Computed values

## Rb$_4$In$_2$S$_5$ (P$\bar{1}$)
r2SCAN0 results
calculated widest DOS gap near the Fermi level E$_F$: 4.138 eV
calculated E$_{LUMO}$ − E$_{HOMO}$: 4.138 eV

## NpNi$_2$ (Fd$\bar{3}$m)
LDA results
mean density of states in a window of roughly ±0.4 eV centred on E$_F$: 2.002 states/eV per atom
spin polarization around the Fermi energy: 53.23 %
maximum local spin moment: 2.832 Bohr magnetons

## MgPd$_4$Sn$_2$ (R$\bar{3}$m)
PBEsol results
volume per atom: 17.6 Å³/atom

## In$_5$P$_3$As$_2$ (C2/m)
PBEsol results
a-axis length: 6.742 Å
unit cell dimension b: 3.899 Å
unit cell dimension c: 16.32 Å

## RbKNaSb (F$\bar{4}$3m), neutral vacancy on the K sublattice, 32-atom cell
LAK results
maximum local spin moment: 0.056 Bohr magnetons

## W$_2$V$_2$S$_5$Te$_3$ (Pm), neutral S on the W site (3-fold site), 24-atom cell
LDA results
mean density of states in a window of roughly ±0.4 eV centred on E$_F$: 0.386 states/eV per atom

## AuAgIn (110) surface (I4mm), 9.0 Å film
r2SCAN results
remark: doubtful: it includes the strain energy of another functional's geometry
surface formation energy: 0.56 J m-2

## HfPd4Al3 (R-3m)
PET-OMAD-S (machine-learned potential) results
remark: without LO-TO splitting
top zone-centre optical mode: 318 cm⁻¹

## BaSrZrS$_2$Te$_2$ (Cmcm)
r2SCAN results
remark: doubtful: the gap is so narrow that the bands may be inverted
orientationally averaged effective hole mass (harmonic average): 0.329 mₑ

## 2H-WTe2 (P63/mmc), As substituting for W, 1 in 8
HSE06 results
calculated E$_{LUMO}$ − E$_{HOMO}$: 0.000 eV

## Sn$_3$Ge$_2$ (Cm), Sn-site Sb (site 6 of 6), 1 in 18
r2SCAN results
energy of substitution: 0.00 eV

## Zn2Sn2PSb3 (C2), Cu substituting for Zn, 1 in 8
PBEsol results
energy of substitution: 0.43 eV